When Ba2AgSi3 in Fddd is calculated with r2SCAN, the modulus of rigidity (G) is 39.3 GPa, the modulus of elasticity is 95.1 GPa, the negative ratio of transverse to axial strain is 0.21, the D_calc is 4.85 g cm⁻³, the hydrostatic bulk modulus is 54.3 GPa and the universal anisotropy index A^U is 0.22.